formula  case  functional  remark  quadrupole coupling C_Q of ¹⁷O [MHz]
reduced-density amorphous InGaZnO4 (ρ = 5.53 g cm⁻³)  O atom (bonded to 1 In and 2 Ga; 4.00 Å from the defect) at interstitial H (charge +1; as a hydroxyl; nearest metals Zn at 2.5 Å, Ga at 2.5 Å, Zn at 2.5 Å, Ga at 2.7 Å and Zn at 3.0 Å)  LAK on r2SCAN geometries  such values missed their lab check; a learned potential made the glass  4.48